Simulation summary

1. undercoordinated O with one Hf neighbor near the interface of amorphous HfO₂ on monolayer MoS₂, d_int = 2.0 Å (in a-HfO₂, from interface #1): r²SCAN+rVV10 (remark: one site in one model; a metastable level in HSE06; the same calculation in HSE06 missed its lab check) thermodynamic charge transition level ε(+1/0) relative to the valence band maximum of monolayer MoS₂ 0.27 eV, thermodynamic charge transition level ε(0/-1) relative to the valence band maximum of monolayer MoS₂ 0.58 eV